Simulation summary

Formula	Symmetry	System	Functional	Remark	Result	measured
bare Mo(110)	-	surface Mo atom (bonded to 10 Mo, and to O of the adsorbate; 0.1 Å above the adsorbate-free surface's top heavy atom; one of 3 alike) beside reacted RuO4 (split into ORu (on Mo) and 3 × O (on Mo)), coverage 0.89 per nm²	RPBE ΔSCF on r2SCAN+rVV10 geometries	its lab check passed, but had no case like this; other products may be lower	core-level Mo 3d5/2 binding energy (from the Fermi level, calibrated to one measured line) 227.98 eV; core-level Mo 3d5/2 binding-energy shift (relative to the substrate's own line) 0.08 eV	-
amorphous indium-zinc oxide (5:1 In:Zn)	-	In atom (bonded to 6 O at 2.09 to 2.52 Å), quenched, defect-free, sample ID 1	HSE06 on r2SCAN geometries	such values missed their lab check, which had only other elements; a learned potential made the glass	quadrupole coupling C_Q of ¹¹⁵In 335 MHz	-
ferroelectric orthorhombic HfO<sub>2</sub>	-	C-vacancy pair (CO–VO), ground-state configuration along the migration path	hybrid DFT (HSE06)	a rival form or path lies close; not checked against measurements	lowest principal value of the elastic dipole (positive if it expands the crystal) (charge -2, Fermi level at the valence band top) 4.4 eV; middle principal value of the elastic dipole (positive if it expands the crystal) (charge -2, Fermi level at the valence band top) 7.4 eV; highest principal value of the elastic dipole (positive if it expands the crystal) (charge -2, Fermi level at the valence band top) 13.6 eV	-
GeH<sub>3</sub>-SnH<sub>3</sub> cluster model of GeSn in the second intermediate state of germanium–tin bond scission by HF<sub>2</sub>⁻ in water	-	3 further explicit waters, etchant at 1 mol/L, direct path with no adduct; at this point: with the bond broken and a new group on the center	B3LYP-D4/C-PCM	-	Ge-Sn distance (bond to the leaving group) 6.063 Å	-
fcc rhodium (111) surface with 4.0 oxygen atoms per square nanometer, deposited at random sites and annealed	-	2 structures sampled and averaged, surface repeat unit of 100 Å²	LAK + Boltzmann transport	the same calculation in r2SCAN missed its lab check	diffuseness 1 - p of electron scattering (share of drift momentum lost, 0 if specular) 0.908; added resistivity times thickness per surface of a thick film 4.70 μΩ cm nm	-
cleavage of the Zr–O bond by H<sub>2</sub>O<sub>2</sub> (O–O bond retained) in water for the Zr(OH)<sub>3</sub>-OZr(OH)<sub>3</sub> cluster model of ZrO<sub>2</sub>	-	plus 3 explicit H2O, etchant conc. 1 M, route beginning with attachment of the incoming group to the metal	r2SCAN-D4/SMD//B3LYP-D4	this method missed its lab check; includes the metal's uptake of water; the metal may hold too few waters; forms with a further bridge, which can be much lower, were left out	Gibbs energy of the reactant complex relative to the separated reactants (25 °C) -48.7 kJ/mol; Gibbs energy of the first transition state relative to the separated reactants (Zr-O forms, 25 °C) -37.8 kJ/mol; Gibbs energy of the first intermediate relative to the separated reactants (with the bond whole and a new group other than water on the metal, 25 °C) -58.8 kJ/mol; Gibbs energy of the second transition state relative to the separated reactants (H transfer, 25 °C) -62.5 kJ/mol; Gibbs energy of the second intermediate relative to the separated reactants (with the bond whole and a new group other than water on the metal, 25 °C) -81.2 kJ/mol; Gibbs energy of the third transition state relative to the separated reactants (Zr-O forms and 3 H transfers, 25 °C) -64.6 kJ/mol	-
Zr-substituted anatase TiO<sub>2</sub> (3 Zr on Ti sites per 8 formula units)	-	stress-free P2 structure, one SQS configuration, indexed on the ideal anatase cell with a ≤ b	DFT (LDA)	not checked against measurements	lattice constant a 3.822 Å; lattice constant b 3.822 Å; lattice constant c 9.954 Å; volume per formula unit 36.35 Å³; largest deviation of a cell angle from 90° 0.2 degrees	-
methylated amorphous SiO2 (a model of SiOCH), with 2.8 Si-CH3 and 1.4 OH per nm², carrying the product of O-H* + MoOCl4 → O-MoOCl3* + HCl	-	reaction MoOCl3* + H2 → MoHOCl2* + HCl, 1.45 nm² cell	rev-vdW-DF2//r2SCAN+rVV10	not checked against measurements; one patch of a glass that a learned potential made; the reference surface relaxed to a lower form; the slab may have a lower form	activation barrier (from the adsorbed state) 1.20 eV; transition-state energy (relative to the separated reactants) 1.12 eV; reaction energy (from the separated reactants to the adsorbed products) 0.65 eV; reaction energy (from the separated reactants to the separated products) 0.83 eV; desorption energy of the gaseous product 0.18 eV	-
interstitial O in amorphous In-Ga-Zn oxide (In:Ga:Zn = 2:1:2)	-	at a site where it rests at charge 0 as a peroxide ion, with O bonded to Ga at 1.88 Å, Zn at 2.01 Å, and O bonded to In at 2.12 Å, Zn at 2.16 Å, In at 2.50 Å, Fermi level at the conduction band minimum, against ½O2	HSE06 (relaxed in HSE06)	a learned potential made the glass; not checked against measurements, and a related check on crystals missed; one site in one model	formation energy (charge 0) 0.99 eV; formation energy (charge -1) 0.56 eV; formation energy (charge -2) -0.70 eV	-
Gd-doped monoclinic ZrO<sub>2</sub> (P21/c) with Gd on 12.5% of cation sites and charge-compensating vacancies on 3.12% of O sites	-	zero stress, one Zr<sub>28</sub>Gd<sub>4</sub>O<sub>62</sub> special quasirandom structure (SQS)	r2SCAN+rVV10	-	mean Bader charge of Gd 2.20 e; mean Bader charge of Zr 2.67 e; mean Bader charge of O -1.35 e	-
W(110) with 3.5 Cl per nm² on its terrace	-	etch step *WO + *Cl → WOCl(g) (the W is an adatom, and takes Cl from the terrace), 1.13 nm² cell	RPBE//r2SCAN+rVV10	not checked against measurements; the open-shell product is less sure	overall barrier (largest rise from any state to a later one, desorption included) 5.11 eV	-
an isolated pair of neutral O and In atoms	-	lowest electronic state found	scalar-relativistic r2SCAN	-	highest occupied orbital energy (1.1 Å apart) -2.93 eV; highest occupied orbital energy (1.2 Å apart) -4.03 eV; highest occupied orbital energy (1.3 Å apart) -4.92 eV; highest occupied orbital energy (1.4 Å apart) -5.55 eV; highest occupied orbital energy (1.5 Å apart) -6.00 eV; highest occupied orbital energy (1.6 Å apart) -6.32 eV	-
aqueous protolytic equilibrium [Ru(NO<sub>3</sub>)(H<sub>2</sub>O)<sub>5</sub>]²⁺ ⇄ [Ru(NO<sub>3</sub>)(OH)(H<sub>2</sub>O)<sub>4</sub>]⁺ + H⁺	-	ligand, in any protonation state: nitrate	r2SCAN-D4/SMD//B3LYP-D4 with 12 explicit outer waters	the same calculation in ωB97M-V/SMD missed its lab check; the method's mean absolute error on like measurements is 2.6 log units	pKa at 25 °C 1.0	-
single F-for-Si substitution 4.6 Å deep in the Si/Ti-terminated C54-TiSi<sub>2</sub>(131) slab	-	lattice constants ordered a < b < c	BEEF-vdW on rescaled rev-vdW-DF2 geometries	the same calculation in rev-vdW-DF2 missed its lab check on pure metals	substitution energy (F taken from gaseous HF minus ½ H2, Si returned to solid Si) 2.07 eV	-
InGaZnO<sub>4</sub> (amorphous, low density, 5.53 g/cm³)	-	O atom (bonded to 2 In and 1 Zn; 2.72 Å from the defect) at interstitial H (charge +1; as a hydroxyl; nearest metals In at 2.6 Å, In at 2.6 Å, In at 2.7 Å, Ga at 2.8 Å and Ga at 2.8 Å)	DFT (r2SCAN)	not checked against measurements; a learned potential made the glass; includes a lasting rearrangement of the glass; without the cell's charged background, about 0.2 eV higher per unit of positive charge; with the core hole its sign may differ	initial-state O 1s binding-energy shift (relative to its element's mean in the defect-free film) -0.01 eV; initial-state O 1s binding-energy shift (relative to the same atom without the defect) 0.12 eV	-
amorphous indium gallium zinc oxide with an atomic ratio of In:Ga:Zn = 1:3:2	-	O atom (bonded to 1 In, 1 Ga and 1 Zn at 1.85 to 2.17 Å), quenched, defect-free, sample ID 1	LAK on r2SCAN geometries	such values missed their lab check; a learned potential made the glass	quadrupole coupling C_Q of ¹⁷O 5.79 MHz	-
C2H4 adsorbed on hydroxylated rutile SnO2(110), with 4.7 terminal OH and 4.7 bridging OH per nm²	-	coverage 0.78 per nm², intact	r2SCAN+rVV10	-	net Bader charge on the adsorbate 0.02 e; vacuum level shift on adsorption -0.08 eV	-
CHCOH adsorbed on Ru(0001)	-	-	rev-vdW-DF2	-	shortest bond from adsorbate C to surface Ru 2.12 Å; C-H bond length within the adsorbate 1.10 Å; C-C bond length within the adsorbate 1.44 Å; C-O bond length within the adsorbate 1.36 Å; O-H bond length within the adsorbate 0.98 Å	-
β-Si3N4	P63/m	Mg on Si's site, charge 0, Cs symmetry, local vibrational mode: the 5th highest of 6, mostly of atoms other than the defect's Mg, in a phonon gap	DFT (r2SCAN)	its lab check passed, but had no case like this; a nearby empty level may soften the modes too much	isotope shift of the harmonic wavenumber (²⁶Mg in place of ²⁴Mg at the defect's Mg) -3.5 cm-1; isotope shift of the harmonic wavenumber (¹⁵N in place of ¹⁴N at an N 1.92 Å from the defect's Mg) -15.0 cm-1	-
H-saturated 4H-SiC(000-1)	-	reaction H(g) + H* → H2(g) (abstraction by a radical) at a surface C atom, surface supercell of 0.98 nm²	r2SCAN+rVV10	-	Bader charge of the reacting C atom at the transition state -2.26 e	-
gas-phase reaction Zr(NMe2)3(OMe) → ZrH(NMe2)3 + HCHO	-	-	CCSD(T)//PBE0-D3(BJ)	not checked against measurements; the saddle lies below the separated products	activation enthalpy at 298 K (one step) 235.6 kJ/mol	-
the gas-phase reaction ZrF(OMe)3 → ZrF(OMe)2 + OMe	-	-	PBE0-D3(BJ)	not checked against measurements	bond dissociation enthalpy at 298 K 455.3 kJ/mol; reaction entropy at 298 K and 1 bar 192 J/(mol K)	-
gas-phase reaction MoOF3 → MoOF2 + F	-	-	ωB97M(2)//PBE0-D3(BJ)	-	reaction enthalpy at 298 K 451.4 kJ/mol	-
decomposition of adsorbed SiFI3 to adsorbed SiFI2 and adsorbed I on the silicon-terminated (10-11) face of hexagonal MoSi2	-	-	harmonic transition-state theory on RPBE//rev-vdW-DF2	-	log10 of the reaction probability per collision from the gas (300 °C) -13.5	-
OCHNCHC(O)O/Cu(111) adsorption system	-	-	rev-vdW-DF2	-	shortest bond from adsorbate O to surface Cu 1.97 Å; shortest bond from adsorbate N to surface Cu 2.05 Å; shortest bond from adsorbate C to surface Cu 2.09 Å; longest O-C bond length within the adsorbate 1.29 Å; longest C-H bond length within the adsorbate 1.11 Å; longest C-N bond length within the adsorbate 1.44 Å	-
BN	F-43m	Sb-on-B substitution (SbB), charge state 0, 1×10²⁰ defects per cm³	r2SCAN + T-matrix and Boltzmann transport	this method missed its lab check	mean phonon-defect scattering rate (3 THz) 4.4 ns⁻¹; mean phonon-defect scattering rate (4 THz) 29 ns⁻¹; mean phonon-defect scattering rate (6 THz) 680 ns⁻¹; mean phonon-defect scattering rate (8 THz) 220 ns⁻¹; mean phonon-defect scattering rate (12 THz) 230 ns⁻¹; mean phonon-defect scattering rate (16 THz) 180 ns⁻¹	-
initially bare Si(100), with buckled dimers (p(2×2)), after adsorbing 1.7 F per nm²	-	removal of one surface atom as SiF2(g), 1.18 nm² cell	r2SCAN+rVV10	not checked against measurements; an upper bound	removal energy (at the easiest site found, with any ligands taken from the surface) 4.80 eV	-
gaseous IrMe(CO)2	-	name: dicarbonyl(methyl)iridium	ωB97X-D3(BJ)	-	shortest Ir-C distance (center to ligand) 1.788 Å; longest Ir-C distance (center to ligand) 2.062 Å; smallest C-Ir-C angle 91 degrees; largest C-Ir-C angle 171 degrees	-
HI/monolayer MoS<sub>2</sub>, freestanding	-	adsorbed without dissociation, 0.72/nm²	HSE06-D3//r2SCAN+rVV10	not checked against measurements	adsorption energy (negative if bound) -0.35 eV	-
ZrHfO<sub>4</sub>	Cmmm	Na-on-Hf substitution (NaHf)	DD-RSH-CAM	-	distance from the Na atom to its nearest neighbour, O (charge +1) 2.14 Å; displacement of the Na atom from the lattice site (charge +1) 0.15 Å; distance from the Na atom to its nearest neighbour, O (charge 0) 2.09 Å; displacement of the Na atom from the lattice site (charge 0) 0.36 Å; distance from the Na atom to its nearest neighbour, O (charge -2) 2.23 Å; displacement of the Na atom from the lattice site (charge -2) 0.08 Å	-
BiY<sub>2</sub>O<sub>2</sub>	I4/mmm	-	DFT (r2SCAN)	-	lattice constant a 3.868 Å; lattice constant c 13.489 Å	a = 3.874, c = 13.262 Å (ThCr2Si2 type, polycrystal, post-oxidized with Y2O3, excess O incorporated, powder XRD Rietveld)
Mn-for-Zr substitution in a freestanding 1T-phase ZrSe<sub>2</sub> monolayer	-	-	dielectric-dependent range-separated hybrid r2SCAN	-	highest stable charge 0.00 e; lowest stable charge -2 e	-